Computed values

## Mo6AlGe (space group No. 200)
r²SCAN results
imaginary part of the dielectric constant due to interband transitions at 0.5 eV: 63
imaginary part of the dielectric constant due to interband transitions at 0.75 eV: 53
imaginary part of the dielectric constant due to interband transitions at 1 eV: 42
imaginary part of the dielectric constant due to interband transitions at 1.25 eV: 34
imaginary part of the dielectric constant due to interband transitions at 1.5 eV: 36
imaginary part of the dielectric constant due to interband transitions at 2 eV: 32

## Y5Se6 (space group C2/m)
r2SCAN+rVV10 results
imaginary part of the dielectric constant due to interband transitions at 0.5 eV: 1.3
imaginary part of the dielectric constant due to interband transitions at 0.75 eV: 20
imaginary part of the dielectric constant due to interband transitions at 1 eV: 8.7
imaginary part of the dielectric constant due to interband transitions at 1.25 eV: 3.9
imaginary part of the dielectric constant due to interband transitions at 1.5 eV: 1.9
imaginary part of the dielectric constant due to interband transitions at 2 eV: 0.98

## Mg3Pt12Ga (space group No. 123)
r²SCAN results
imaginary part of the dielectric constant due to interband transitions at 3 eV: 13
imaginary part of the dielectric constant due to interband transitions at 5 eV: 5.9

## TiNb2Si2 (space group No. 127)
r²SCAN results
imaginary part of the dielectric constant due to interband transitions at 3 eV: 17
imaginary part of the dielectric constant due to interband transitions at 5 eV: 11

## Cu2AuGa (space group No. 119)
r²SCAN results
imaginary part of the dielectric constant due to interband transitions at 0.5 eV: 47
imaginary part of the dielectric constant due to interband transitions at 0.75 eV: 37
imaginary part of the dielectric constant due to interband transitions at 1 eV: 27
imaginary part of the dielectric constant due to interband transitions at 1.25 eV: 23
imaginary part of the dielectric constant due to interband transitions at 1.5 eV: 14
imaginary part of the dielectric constant due to interband transitions at 2 eV: 8.8

## NiCuZn2 (space group No. 123)
r²SCAN results
imaginary part of the dielectric constant due to interband transitions at 3 eV: 14
imaginary part of the dielectric constant due to interband transitions at 5 eV: 9.2

## Pd7Al3 (space group No. 12)
r²SCAN results
imaginary part of the dielectric constant due to interband transitions at 0.5 eV: 86
imaginary part of the dielectric constant due to interband transitions at 0.75 eV: 48
imaginary part of the dielectric constant due to interband transitions at 1 eV: 40
imaginary part of the dielectric constant due to interband transitions at 1.25 eV: 35
imaginary part of the dielectric constant due to interband transitions at 1.5 eV: 29
imaginary part of the dielectric constant due to interband transitions at 2 eV: 20

## Sr2Ag4InGa3 (space group P-4m2)
r²SCAN results
imaginary part of the dielectric constant due to interband transitions at 3 eV: 4.1
imaginary part of the dielectric constant due to interband transitions at 5 eV: 4.3

## CaMg4Ga (space group No. 51)
r²SCAN results
imaginary part of the dielectric constant due to interband transitions at 3 eV: 6.9
imaginary part of the dielectric constant due to interband transitions at 5 eV: 2.4

## Zr3NbAl8 (space group No. 160)
r²SCAN results
imaginary part of the dielectric constant due to interband transitions at 0.5 eV: 58
imaginary part of the dielectric constant due to interband transitions at 0.75 eV: 43
imaginary part of the dielectric constant due to interband transitions at 1 eV: 34
imaginary part of the dielectric constant due to interband transitions at 1.25 eV: 28
imaginary part of the dielectric constant due to interband transitions at 1.5 eV: 24
imaginary part of the dielectric constant due to interband transitions at 2 eV: 26

## Rh2PtGe4 (space group No. 12)
r²SCAN results
imaginary part of the dielectric constant due to interband transitions at 3 eV: 14
imaginary part of the dielectric constant due to interband transitions at 5 eV: 13

## CuAgZn2 (space group No. 123)
r²SCAN results
imaginary part of the dielectric constant due to interband transitions at 0.5 eV: 21
imaginary part of the dielectric constant due to interband transitions at 0.75 eV: 35
imaginary part of the dielectric constant due to interband transitions at 1 eV: 15
imaginary part of the dielectric constant due to interband transitions at 1.25 eV: 10
imaginary part of the dielectric constant due to interband transitions at 1.5 eV: 4.1
imaginary part of the dielectric constant due to interband transitions at 2 eV: 2.2

## La3Pt8Al (space group No. 160)
r²SCAN results
imaginary part of the dielectric constant due to interband transitions at 0.5 eV: 72
imaginary part of the dielectric constant due to interband transitions at 0.75 eV: 40
imaginary part of the dielectric constant due to interband transitions at 1 eV: 24
imaginary part of the dielectric constant due to interband transitions at 1.25 eV: 27
imaginary part of the dielectric constant due to interband transitions at 1.5 eV: 22
imaginary part of the dielectric constant due to interband transitions at 2 eV: 21

## Ba2ScTeO6 (space group No. 225)
r²SCAN results
imaginary part of the dielectric constant due to interband transitions at 0.5 eV: 0.00
imaginary part of the dielectric constant due to interband transitions at 0.75 eV: 0.00
imaginary part of the dielectric constant due to interband transitions at 1 eV: 0.00
imaginary part of the dielectric constant due to interband transitions at 1.25 eV: 0.00
imaginary part of the dielectric constant due to interband transitions at 1.5 eV: 0.00
imaginary part of the dielectric constant due to interband transitions at 2 eV: 0.00

## ScZr5In2 (space group No. 55)
r²SCAN results
imaginary part of the dielectric constant due to interband transitions at 0.5 eV: 88
imaginary part of the dielectric constant due to interband transitions at 0.75 eV: 67
imaginary part of the dielectric constant due to interband transitions at 1 eV: 48
imaginary part of the dielectric constant due to interband transitions at 1.25 eV: 37
imaginary part of the dielectric constant due to interband transitions at 1.5 eV: 29
imaginary part of the dielectric constant due to interband transitions at 2 eV: 20

## PtCuAu2 (space group No. 99)
r²SCAN results
imaginary part of the dielectric constant due to interband transitions at 3 eV: 9.2
imaginary part of the dielectric constant due to interband transitions at 5 eV: 5.4

## LaYInGa (space group No. 99)
r²SCAN results
imaginary part of the dielectric constant due to interband transitions at 0.5 eV: 14
imaginary part of the dielectric constant due to interband transitions at 0.75 eV: 31
imaginary part of the dielectric constant due to interband transitions at 1 eV: 49
imaginary part of the dielectric constant due to interband transitions at 1.25 eV: 42
imaginary part of the dielectric constant due to interband transitions at 1.5 eV: 32
imaginary part of the dielectric constant due to interband transitions at 2 eV: 26

## YHfPt (space group No. 62)
r²SCAN results
imaginary part of the dielectric constant due to interband transitions at 3 eV: 10
imaginary part of the dielectric constant due to interband transitions at 5 eV: 11

## Li2TiTaIr2Ga2 (space group P-4m2)
r²SCAN results
imaginary part of the dielectric constant due to interband transitions at 0.5 eV: 10
imaginary part of the dielectric constant due to interband transitions at 0.75 eV: 3.0
imaginary part of the dielectric constant due to interband transitions at 1 eV: 0.92
imaginary part of the dielectric constant due to interband transitions at 1.25 eV: 0.69
imaginary part of the dielectric constant due to interband transitions at 1.5 eV: 1.5
imaginary part of the dielectric constant due to interband transitions at 2 eV: 15

## Cu4AuGa (space group Pmmn)
r²SCAN results
imaginary part of the dielectric constant due to interband transitions at 0.5 eV: 101
imaginary part of the dielectric constant due to interband transitions at 0.75 eV: 42
imaginary part of the dielectric constant due to interband transitions at 1 eV: 21
imaginary part of the dielectric constant due to interband transitions at 1.25 eV: 12
imaginary part of the dielectric constant due to interband transitions at 1.5 eV: 7.7
imaginary part of the dielectric constant due to interband transitions at 2 eV: 5.6

## Mg5Pd4Zn (space group No. 123)
r²SCAN results
imaginary part of the dielectric constant due to interband transitions at 3 eV: 5.8
imaginary part of the dielectric constant due to interband transitions at 5 eV: 3.6

## NiCu2Ga8 (space group No. 12)
r²SCAN results
imaginary part of the dielectric constant due to interband transitions at 3 eV: 14
imaginary part of the dielectric constant due to interband transitions at 5 eV: 5.2

## WPt2Zn (space group No. 123)
r²SCAN results
imaginary part of the dielectric constant due to interband transitions at 3 eV: 18
imaginary part of the dielectric constant due to interband transitions at 5 eV: 10

## IrPd5 (space group No. 187)
r²SCAN results
imaginary part of the dielectric constant due to interband transitions at 0.5 eV: 129
imaginary part of the dielectric constant due to interband transitions at 0.75 eV: 81
imaginary part of the dielectric constant due to interband transitions at 1 eV: 47
imaginary part of the dielectric constant due to interband transitions at 1.25 eV: 35
imaginary part of the dielectric constant due to interband transitions at 1.5 eV: 27
imaginary part of the dielectric constant due to interband transitions at 2 eV: 21

## ScTiCuZn (space group No. 216)
r²SCAN results
imaginary part of the dielectric constant due to interband transitions at 0.5 eV: 63
imaginary part of the dielectric constant due to interband transitions at 0.75 eV: 36
imaginary part of the dielectric constant due to interband transitions at 1 eV: 29
imaginary part of the dielectric constant due to interband transitions at 1.25 eV: 18
imaginary part of the dielectric constant due to interband transitions at 1.5 eV: 15
imaginary part of the dielectric constant due to interband transitions at 2 eV: 8.5

## Y2VRu3 (space group Cmmm)
r²SCAN results
imaginary part of the dielectric constant due to interband transitions at 0.5 eV: 39
imaginary part of the dielectric constant due to interband transitions at 0.75 eV: 35
imaginary part of the dielectric constant due to interband transitions at 1 eV: 32
imaginary part of the dielectric constant due to interband transitions at 1.25 eV: 34
imaginary part of the dielectric constant due to interband transitions at 1.5 eV: 38
imaginary part of the dielectric constant due to interband transitions at 2 eV: 30

## V2AuC (space group No. 166)
r²SCAN results
imaginary part of the dielectric constant due to interband transitions at 3 eV: 12
imaginary part of the dielectric constant due to interband transitions at 5 eV: 13

## Ba5Ga5Pb (space group No. 187)
r²SCAN results
imaginary part of the dielectric constant due to interband transitions at 0.5 eV: 11
imaginary part of the dielectric constant due to interband transitions at 0.75 eV: 17
imaginary part of the dielectric constant due to interband transitions at 1 eV: 23
imaginary part of the dielectric constant due to interband transitions at 1.25 eV: 28
imaginary part of the dielectric constant due to interband transitions at 1.5 eV: 22
imaginary part of the dielectric constant due to interband transitions at 2 eV: 21

## Ca2AgAl7 (space group P-4m2)
r²SCAN results
imaginary part of the dielectric constant due to interband transitions at 0.5 eV: 27
imaginary part of the dielectric constant due to interband transitions at 0.75 eV: 41
imaginary part of the dielectric constant due to interband transitions at 1 eV: 31
imaginary part of the dielectric constant due to interband transitions at 1.25 eV: 26
imaginary part of the dielectric constant due to interband transitions at 1.5 eV: 29
imaginary part of the dielectric constant due to interband transitions at 2 eV: 29

## Y2Rh6B (space group No. 225)
r²SCAN results
imaginary part of the dielectric constant due to interband transitions at 0.5 eV: 56
imaginary part of the dielectric constant due to interband transitions at 0.75 eV: 41
imaginary part of the dielectric constant due to interband transitions at 1 eV: 39
imaginary part of the dielectric constant due to interband transitions at 1.25 eV: 34
imaginary part of the dielectric constant due to interband transitions at 1.5 eV: 27
imaginary part of the dielectric constant due to interband transitions at 2 eV: 9.7

## Cu3Au-type Pt3Zn
r²SCAN results
imaginary part of the dielectric constant due to interband transitions at 3 eV: 12
imaginary part of the dielectric constant due to interband transitions at 5 eV: 4.8

## La2IrAuC (space group P4/mmm)
r²SCAN results
imaginary part of the dielectric constant due to interband transitions at 3 eV: 7.3
imaginary part of the dielectric constant due to interband transitions at 5 eV: 8.2